{"compound": "rhombohedral Al3As2InP2(11-20) surface", "space_group": "#160", "system": "film thickness 6.0 Å", "method": "PBEsol", "ionization potential [eV]": 5.4}